Simulation summary

According to r2SCAN meta-GGA, Ir2Co2NiAl5 (110) (P2/m) (10.6-Å-thick slab) has a density of states within about 0.2 eV of the Fermi level of 0.518 states/eV per atom. At the optPBE-vdW level, CrCoPt2 (100) (I4/mmm) (3.7-Å-thick slab) (remark: not the ground state) shows a density of states within about 0.2 eV of the Fermi level of 1.867 states/eV per atom, a spin polarisation near the Fermi level of -4.48 % and a largest spin moment on one atom of 3.135 μB. At the r2SCAN meta-GGA level, ordered Sn0.4Si0.2Ge0.4 (010) (C2/m) (3.8-Å-thick slab) (remark: doubtful) shows a density of states within about 0.2 eV of the Fermi level of 0.506 states/eV per atom. According to HSE06 hybrid DFT, VRu3 (Pm-3m) has a density of states within about 0.2 eV of the Fermi level of 0.887 states/eV per atom and a mean Fermi velocity of 5.747 10⁵ m/s. At the HSE06 hybrid DFT level, L12 NbRh3 (111) (8.9-Å-thick slab) shows a density of states within about 0.2 eV of the Fermi level of 0.693 states/eV per atom. According to DFT (PBEsol), Sc3CoIn (10-10) (P63/mmc) (5.9-Å-thick slab) has a density of states within about 0.2 eV of the Fermi level of 1.410 states/eV per atom. At the HSEsol level, Sr3Al2Si2 (010) (Immm) (9.5-Å-thick slab) shows a density of states within about 0.2 eV of the Fermi level of 0.395 states/eV per atom. According to r2SCAN+D3(BJ)-ATM, LaScTiIr2 (100) (I-4m2) (4.3-Å-thick slab) has a density of states within about 0.2 eV of the Fermi level of 0.871 states/eV per atom. According to HSE06 hybrid DFT, Sc4Pt2AgZn (11-20) (R-3m) (4.7-Å-thick slab) has a density of states within about 0.2 eV of the Fermi level of 0.650 states/eV per atom. According to optPBE-vdW, Pd2ZnIn2 (100) (P4/mbm) (10.3-Å-thick slab) has a density of states within about 0.2 eV of the Fermi level of 0.442 states/eV per atom. At the HSE06 hybrid DFT level, MgLaPd2Al (100) (P4/nmm) (6.4-Å-thick slab) shows a density of states within about 0.2 eV of the Fermi level of 0.506 states/eV per atom. At the r2SCAN+SOC level, CaMgBi (I4/mmm) shows a density of states within about 0.2 eV of the Fermi level of 0.207 states/eV per atom.